Calculated properties

RuGe [C2/m], +2% uniaxial strain along [001] by DFT (PBEsol) -> longest Ru bond length in the first coordination shell 3.170 Å
CuRu4 [Immm], +2.4% biaxial strain in the (001) plane by r2SCAN meta-GGA -> longest Ru bond length in the first coordination shell 2.756 Å, perpendicular strain ε⊥ along the (001) normal -1.728 %